First-principles data

| Compound | Space group | Case | Method | Remark | Result |
|---|---|---|---|---|---|
| Hf₂CO | P4/nmm | using the Hf₂CN cell parameters | DFT-PBEsol | - | density of states within about 0.2 eV of the Fermi energy 0.333 states/eV per atom |
| AlGa3TiO8 | Cm | at 15 GPa | DFT-PBEsol | without LO-TO splitting | maximum zone-center phonon frequency (no LO-TO splitting) 859 1/cm |
| NiMoGe | Pnma | - | DFT-PBEsol | without LO-TO splitting | maximum zone-center phonon frequency (no LO-TO splitting) 308 1/cm |
| ScAgSSe | Cm | -3% biaxial strain in the (010) plane, other dimensions held | MACE-MPA-0 (machine-learned potential) | - | E_strain 16.77 meV/atom; half-trace of the in-plane stress tensor (compression negative) -4.701 GPa |